{"formula": "Co1 Cu3 Ni4", "sg": "P2/m", "case": "+2% isotropic strain within the (001) plane", "xc": "EAM (force field)", "ΔE vs. the undeformed cell [meV atom⁻¹]": 8.706, "mean biaxial stress (tension positive) [GPa]": 5.689}